In4AsP3 (space group #215), interstitial Mn, ordered alloy by r2SCAN+rVV10 with HSE06 band edges (remark: a lower state may be missing; a further charge may be stable) → most positive stable charge state 2 e, lowest stable charge state q 1 e
4H-SiC(0001) with one OH on every top-layer Si atom, ordered monolayer of the silanetriol C7H10O3Si (O-H* + R-Si(OH)3 → O-Si(OH)2R* + H2O, R = benzyl), 4.88 molecules/nm², 2 per cell by optB88-vdW on rev-vdW-DF2 geometries (remark: this kind of calculation missed its lab check; on the hexagonally stacked one of this polytype's two terraces; such changes were mostly too negative; the silanes aren't cross-linked; the uncoated slab has two close forms, which differ in work function) → coating-induced vacuum level shift without band bending 0.09 eV
initially bare Si0.5Ge0.5(100), with buckled dimers (p(2×2)), after adsorbing 9.8 O per nm², 1.23 nm² cell by r2SCAN+rVV10 (remark: a rebuilt layer, which a real surface needn't reach; one random arrangement of the alloy) → back-bond scission count per cell 15
amorphous ternary oxide containing gallium and zinc in a mole ratio of 1 to 1, O atom (bonded to 2 Ga and 2 Zn; to 1 Ga and 2 Zn without the defect; 3.10 Å from the defect) at interstitial H (charge -1; as H on metal; nearest metals Zn at 1.7 Å, Zn at 1.7 Å, Ga at 3.1 Å, Ga at 3.2 Å and Ga at 3.4 Å) by HSE06 on r2SCAN geometries (remark: such values missed their lab check; a learned potential made the glass; usually not the lowest form at this charge) → ¹⁷O quadrupole coupling constant (C_Q) -2.99 MHz
aqueous-phase attack of the NH2O⁻ ion that cleaves the Si–N bond of SiF3-N(SiH3)2 (a cluster representing silicon nitride), microsolvated by 3 extra waters, 1 mol/L etchant, associative route by PBE0-D3(BJ)/SMD//B3LYP-D4 (remark: this method missed its lab check; the change with temperature is unreliable; ωB97M-V's Si-N barriers are far below those from measured etch rates) → log₁₀(k_TST/s⁻¹) per bond (80 °C, [etchant] = 1 M) 5.4
amorphous In-Ga-Zn-O (In:Ga:Zn = 3:1:2), O atom (bonded to 3 In; 2.87 Å from the defect) at an O vacancy with one H 3.6 Å away (charge -1; as H on metal; the missing O was bonded to 3 In and 1 Ga; the metals nearest to the vacant site are Zn at 1.5 Å, Ga at 1.6 Å, In at 2.5 Å, Zn at 2.8 Å and Zn at 3.5 Å) by LAK on r2SCAN geometries (remark: such values missed their lab check; a learned potential made the glass; it may ionize in a larger cell; metals trap two of the electrons, and in HSE06 such forms are almost never as stable as charge +1) → ¹⁷O quadrupole coupling constant (C_Q) 3.90 MHz
the fourth transition state in the aqueous cleavage of the Si-N bond of SiF3-N(CH3)SiH3 (a cluster model of SiCN) by HF, 3 further explicit waters, etchant at 1 mol/L, associative path; at this point: Si-N breaks and H transfer by B3LYP-D4/C-PCM → Si(central)–N(leaving) bond length 3.159 Å, abs(ν_imag) 58 1/cm
β-Si3N4, Tc-on-Si substitution, spin magnetic moments of 0 and 1 μB in charge states -3 and -4, respectively, metastable in charge state -4 by r2SCAN (remark: one charge is never the lowest (negative U); an unsure charge correction; one charge would lose its carrier to a band; such values missed their lab check) → free-to-bound emission linewidth at 0 K (hole capture in charge state -4) 0.51 eV
Ge(100)-2×1 surface saturated with H–Ge–Ge–OH dimers, all oriented the same way within a row, F atom (bonded to Ge of the surface) of reacted NF3 (split into F2N (on Ge) and F (on Ge)), surface concentration Γ = 0.78 nm⁻² by r2SCAN on r2SCAN+rVV10 geometries (remark: other products may be lower) → ground-state q_Bader(F) -0.71 e, Bader charge on F in the core-hole state, including the charge of the hole 0.01 e, gain in QTAIM electron population of the adsorbate due to the core hole (exaggerates the charge transfer) 0.30
hydroxylated monoclinic ZrO2(-111) surface (4.5 bridging OH/nm²), C atom (bonded to 3 H and In; 1.3 Å above the adsorbate-free surface's top heavy atom) of intact adsorbed InMe3, surface concentration Γ = 0.75 nm⁻² by r2SCAN+rVV10 (remark: a bond of the surface opens) → smallest bonded C–H distance 1.09 Å, maximum C–H bond length 1.10 Å, d(C–In) 2.18 Å
clean wz-ZnO(10-10) surface, surface Zn atom (bonded to 3 O, and to Cl of the adsorbate; 0.2 Å below the adsorbate-free surface's top heavy atom; one of 2 alike) beside reacted BCl3 (split into BCl2 (on O and Zn) and Cl (on Zn)), surface concentration Γ = 0.75 nm⁻² by r2SCAN on r2SCAN+rVV10 geometries (remark: other products may be lower) → ground-state q_Bader(Zn) 1.24 e, Bader charge on Zn in the core-hole state, including the charge of the hole 1.82 e, spread of the Zn 2p3/2 initial-state shifts across like atoms (highest minus lowest) 0.31 eV
wurtzite GaN (space group P63mc), B on Ga's site next to S on N's site, charge +1, Cs symmetry by RPBE at r2SCAN's lattice → mean separation of the defect's boron atom from 3 neighbouring nitrogen atoms 1.590 Å
cubic CaF2, B hopping between interstitial positions, path: the lowest for long-range travel, charge -1 by PBEsol (remark: a rival form or path lies close; the supercell may bias an open shell's anisotropy; not checked against measurements) → minimum eigenvalue of ΔP_ij = P_ij(saddle) − ⟨P_ij(ground state)⟩, averaged over orientations, P being the elastic dipole tensor (positive for expansion) -4.5 eV, intermediate principal value of the saddle-point elastic dipole tensor relative to the orientation-averaged ground state (positive = expansive) -2.4 eV, largest principal value of the saddle-point elastic dipole tensor relative to the orientationally averaged ground-state dipole tensor (positive for lattice expansion) 6.2 eV
O in fcc Ir (at the Σ3 (112)[1-10] STGB), interstitial solute, 1.38×10¹⁴ atoms/cm² by PBEsol + Landauer transport (remark: the same calculation in r2SCAN missed its lab check on pure metals' clean boundaries; may not be converged) → impurity-induced excess boundary resistance (resistance × area) -0.018 fΩ m², area-normalized resistance 0.545 fΩ m², average electron reflection coefficient 52.3 %, Landauer G/A 0.9598 ×10¹⁵ S/m²
GeAsSe (space group #52), interstitial P by HSE06 (remark: a lower state may be missing; the guest may have taken a host atom's site; this method missed its lab check) → ε(2+/+) − E_v 0.47 eV
In3AlAs4 (space group #215), Cd-on-Al substitution, ordered alloy by DD-RSH-CAM (remark: this method missed its lab check) → most positive stable charge state 0.00 e, lowest stable charge state q -1 e
the reaction SiH3Cl* → SiH2Cl* + H* on Ru/Si-terminated CsCl-type RuSi(110) precovered with 7.2 Cl per nm², 0.97 nm² cell by rev-vdW-DF2 (remark: this method missed its lab check on clean surfaces' barriers; the layer rearranges into a higher form than its reference, and a lower one may exist; the surface itself rearranges) → E_a from the adsorbed reactant 0.33 eV
amorphous Al2O3 on amorphous InGa3Zn2O8, Al atom (bonded to 4 O at 1.71 to 1.86 Å; 1.9 Å from the defect's centre; 0.4 Å into the amorphous InGa3Zn2O8 from the interface) at N on O's site with added H (charge +6; 1.6 Å into the amorphous InGa3Zn2O8 from the interface) in a stack by HSE06 ΔSCF (remark: atoms' shifts narrowly missed their lab check; one small model of the interface; includes a wider rearrangement of the stack; an unsure alignment; the frozen core made Al's shifts 12% off in test molecules; includes this model's interface dipole) → Al 2p binding energy shift relative to the average inside the defect-free amorphous Al2O3 1.43 eV
Al (space group #225), gallium replacing aluminum at the 60-degree (1/2)⟨110⟩ dislocation, slip vector 1/2⟨110⟩ on (111), line sense along ⟨110⟩, one defect per 8.5 Å of dislocation length by PBEsol → distance between Ga and its closest neighboring atom at the core 2.73 Å, q_Löwdin(Ga) at the dislocation core -0.21 e, distance of the lowest-energy site from the dislocation core centre 2.9 Å, percentage excess in Voronoi volume at its preferred site in the pristine core 8.2 %
amorphous InGaZnO4 bearing 6.9 OH groups per square nanometer, surface O atom (bonded to Zn and 2 Ga, and to Hf of the adsorbate; 0.6 Å below the adsorbate-free surface's top heavy atom) beside the adsorbed product of the step O-H* + O-Hf(NEtMe)3* → (O)2Hf(NEtMe)2* + HNEtMe (earlier: Hf(NEtMe)4 binds at O-H and loses NEtMe as HNEtMe), surface concentration Γ = 0.86 nm⁻² by r2SCAN ΔSCF on r2SCAN+rVV10 geometries (remark: its lab check passed, but had no case like this; one small patch, and a learned potential made the glass; the surface is metastable, as it has a lower form; the product may have lower forms) → BE(O 1s) relative to E_vac of the surface prior to adsorption (single-line experimental calibration) 535.53 eV, XPS chemical shift of O 1s from the substrate component 0.98 eV, O 1s BE shift from the substrate line (initial-state part only) 0.68 eV, screening component of the substrate-referenced oxygen 1s binding-energy shift 0.30 eV
the reaction MoOCl3* → MoOCl2* + Cl* on Si-terminated Mo3Si(110) precovered with 17.7 Si per nm², 1.35 nm² cell by harmonic transition-state theory on rev-vdW-DF2 (remark: this method missed its lab check on clean surfaces' barriers; the surface itself rearranges; an adsorbed state may be short-lived; the layer rearranges into a higher form than its reference, and a lower one may exist; the search may have missed a lower arrangement of the layer; only an estimate, as no saddle converged) → log10(k_f/s⁻¹) at 200 °C 11.7, log10(k_f/s⁻¹) at 300 °C 11.8, log10(k_f/s⁻¹) at 400 °C 11.9
rhombohedral LaAlO3 (space group R-3c), vacancy of Al, net spin 1 μB at charge -2 and 0 μB at charge -3 by HSE06 (remark: one charge is never the lowest (negative U)) → offset ΔQ of the potential energy curve minima for charge states -2 and -3 3.47 amu^½ Å, largest single-atom relaxation between charge states -2 and -3 0.22 Å
monoclinic HfO2 (space group #14), interstitial H complexed with a W-on-Hf substitution, spin state with total moment 1 μB for defect charge 0 and 2 μB for defect charge -1 by HISS (remark: such values missed their lab check) → relaxation energy in charge state 0, from the equilibrium geometry of charge state -1 1.45 eV, Huang–Rhys factor for lattice relaxation after the charge-state change -1 → 0, evaluated in charge state 0 37, effective phonon energy at charge 0, 0/-1 configuration coordinate 35 meV, relaxation energy in charge state -1, from the equilibrium geometry of charge state 0 1.35 eV, Huang–Rhys factor for lattice relaxation after the charge-state change 0 → -1, evaluated in charge state -1 42, effective phonon energy at charge -1, 0/-1 configuration coordinate 28 meV
tetragonal polymorph of Hf0.5Zr0.5O2 (P42/nmc) with 3.12% of its cation sites taken by Ga and 3.12% by P, fully relaxed, single Hf15Zr15GaPO64 SQS by r2SCAN (remark: not checked against measurements) → shortest axis of the pseudocubic unit cell 5.068 Å, middle pseudocubic lattice parameter 5.076 Å, largest of the three pseudocubic cell lengths 5.214 Å
bare Ta(110), ordered monolayer of the phosphonic acid C11H25O4P (R-PO(OH)2 → RPO3H* + ½ H2, R = 11-hydroxyundecyl), 4.35 molecules per nm², 1 per cell by optB88-vdW on rev-vdW-DF2 geometries (remark: not checked against measurements) → reaction energy per molecule relative to the uncoated surface and gas-phase molecules (negative = favorable) -4.52 eV
isolated Re atom on substrate-free 1H-WS2 single layer with two side-by-side through-thickness S divacancies by HSE06+rVV10 on r2SCAN+rVV10 geometries (remark: not checked against measurements; leaving the opening costs more; at its deepest site the atom has taken the place of one W, which it pushed off) → activation energy for penetration of the sheet from its lowest-energy site 1.74 eV
rutile TiO2 (space group P42/mnm), Al on Ti's site next to interstitial H, charge +1, spin 1/2, about C1 symmetry, nucleus: O with 2 Ti at 1.85 to 2.06 Å and 1 Al at 1.95 Å, 2.68 Å from the atom with the most spin by r2SCAN on HSE06 geometries (remark: the sign means little, as η is near 1) → electric quadrupole interaction constant eQV_zz/h of O-17 -1.69 MHz
the reaction SiH2I2* → SiHI2* + H* on Ni/Si-terminated NiSi(111) precovered with 1.9 dmap per nm², 1.54 nm² cell, dmap: 1-dimethylamino-2-propoxide by harmonic transition-state theory on r2SCAN+rVV10//rev-vdW-DF2 (remark: the same calculation in rev-vdW-DF2 missed its lab check on clean surfaces' barriers; the layer rearranges into a lower form than its reference; the layer has a lower arrangement that the search missed) → log10 of the reverse rate coefficient in s⁻¹ per surface site at 300 °C, for unit coverages of the reacting species 1.0
amorphous In-Ga-Zn-O (In:Ga:Zn = 1:4:1), Ga atom (with a share of the trapped electrons; neighbours O at 1.90, 1.91 and 1.97 Å; nearest metal In at 2.93 Å; 3.04 Å from the defect) at interstitial H (charge -1; as a hydroxyl; nearest metals Ga at 2.4 Å, In at 2.7 Å, Ga at 3.0 Å, Ga at 3.3 Å and Ga at 3.4 Å) by r2SCAN ΔSCF (remark: not checked against measurements; a learned potential made the glass; metals trap two of the electrons, and in HSE06 such forms are almost never as stable as charge +1; includes a lasting rearrangement of the glass; without the cell's charged background, about 0.2 eV higher per unit of positive charge) → Ga 2p chemical shift in binding energy, referenced to the average of all Ga sites in the defect-free film -0.30 eV
GaSb (space group #216), under (111)[-1-12] shear, all other stress components relaxed by r2SCAN → normal strain ε_n across the shear plane at γ = 21% 1.7 %, normal strain ε_n across the shear plane at γ = 24.5% 2.2 %, normal strain ε_n across the shear plane at γ = 26.8% 2.4 %, normal strain ε_n across the shear plane at γ = 28% 2.5 %, normal strain ε_n across the shear plane at γ = 29.8% 2.5 %, normal strain ε_n across the shear plane at γ = 31.5% 2.4 %
single Mo atom adsorbed on a pseudomorphic Ru bilayer on Pt(111) by PBEsol (remark: the same calculation in r2SCAN+rVV10 missed its lab check on metal adatoms; the added element's arrangement is assumed) → energy of adsorption from the free atom (negative for stable adsorption) -6.023 eV
amorphous In-Ga-Zn-O (In:Ga:Zn = 2:1:2), O atom (bonded to 2 In and 1 Zn; to 3 In and 1 Zn without the defect; 2.54 Å from the defect) at an O vacancy holding one H (charge +1; as H on metal; the missing O was bonded to 1 In and 3 Zn; nearest metals Zn at 1.9 Å, Zn at 2.3 Å, Zn at 2.5 Å, In at 2.8 Å and Zn at 3.8 Å) by r2SCAN (remark: not checked against measurements; a learned potential made the glass; without the cell's charged background, about 0.2 eV higher per unit of positive charge; with the core hole its sign may differ) → O 1s binding energy shift without final-state effects, relative to the O average in the defect-free film 0.05 eV, O 1s BE shift (initial state only, same atom, defective minus pristine) -0.09 eV